| Compound | Space group | System | Theory | Remark | Result |
|---|---|---|---|---|---|
| cubic yttrium(III) oxide | Ia-3 | Sn_Y, charge -2, spin 1/2, on the Y site with 6 O at a mean 2.28 Å, about C3 symmetry, nucleus: Sn with 3 O at 2.39 to 2.40 Å, part of the defect and with the most spin | r2SCAN on HSE06 geometries | this charge is never the stable one; the isotropic part lacks core polarization | ¹¹⁹Sn isotropic hyperfine parameter 1338 MHz; A_dip(¹¹⁹Sn) (A∥ = A_iso + 2A_dip) -430 MHz |
| ScAl | Pm-3m | freestanding 2.39 nm thick membrane with (110) surface orientation, made, 10 atomic layers, 300 K, current along [1-10] | PBEsol on rescaled r2SCAN geometries | not checked against measurements | ballistic Landauer conductance per width 11.3 G₀/nm; area-specific ballistic conductance G_bal/A 0.370 ×10¹⁵ S/m²; ballistic conductance per unit area relative to bulk 0.970; ratio of electrical conductivity to that of the bulk for a common constant relaxation time 0.778 |
| clean MgO(100) slab | - | surface Mg atom (bonded to 5 O, and to O of the adsorbate; 0.1 Å above the adsorbate-free surface's top heavy atom; one of 4 alike) beside intact adsorbed Si(OEt)4, coverage 0.71 per nm² | PBEsol ΔSCF on r2SCAN+rVV10 geometries | its lab check passed, but had no case like this | XPS chemical shift of Mg 2p3/2 from the substrate component 0.60 eV |
| gaseous Ge(OEt)4 | - | name: tetraethoxygermane | binary-encounter-Bethe (BEB) theory on Hartree-Fock orbitals with an ωB97M-V threshold | this method missed its lab check | maximum total ionisation cross section by electron impact 29.8 Å² |